Simulation summary

Experiment gives Cr2CoO4 (Fd-3m) a formation enthalpy of -1432.2 kJ/mol, or -2.1205 eV/atom (spinel, 298 K). We ran r2SCAN+rVV10 on Cr2CoO4 spinel and found that its formation energy is -2.17 eV per atom.